DFT results

compound	symmetry	theory	remark	result
Ti$_2$MoGe$_2$Si$_4$	C222	HSEsol	-	mean density of states in a window of roughly ±0.2 eV centred on E$_F$ 0.223 states/eV per atom
ordered ZrW$_{0.5}$Mo$_{1.5}$	R$\bar{3}$m	EAM (force field)	without LO-TO splitting	maximum zone-center phonon frequency (no LO-TO splitting) 303 cm-1
K$_2$MnCl$_5$Br	I4mm	optB88-vdW	doubtful: it includes the strain energy of another functional's geometry	formation energy from the elements -1.64 eV per atom
PbBe$_7$S$_5$Se$_3$	P3m1	DFT (r2SCAN)	-	calculated density 4.019 g/cm³; ⟨d$_{NN}$⟩ 2.185 Å; lattice parameter a 3.575 Å; c 24.92 Å; mean bond length between the Pb site and its 4 nearest neighbours 2.782 Å